Simulation summary

Compound, Symmetry, Functional, Volume per atom [A^3/atom]
anti-CdI2-type Ti2O, -, r2SCAN+rVV10, 12.1
V4Re3, R-3m, MACE-MPA-0 (machine-learned potential), 14.1